DFT results

[r²SCAN+D3(BJ)] Zr3Cu4Ge2 [P-62m]: energy of formation = -0.5 eV per atom
[optB86b-vdW] SrIrZn [Imma, orthorhombic]: energy of formation = -0.3 eV per atom
[WC] RbLiTeCl6 [P312]: energy of formation = -1.3 eV per atom
[r²SCAN+D3(BJ)] Bi7SbO12 [P1, triclinic] (remark: doubtful: it includes the strain energy of another functional's geometry): energy of formation = -1.3 eV per atom